DFT results

Calculations on substitutional carbon (C_O) near the interface in an amorphous HfO2-on-In3GaZn2O8 stack, both layers amorphous (0.5 Å deep in a-In3GaZn2O8, measured from interface 1) with r²SCAN (remark: one site in one model; one charge is only metastable; the glass itself may hold the carrier; the same calculation in HSE06 missed its lab check) yield an E(-1/-2) − EV, with EV of amorphous In3GaZn2O8 of 2.03 eV.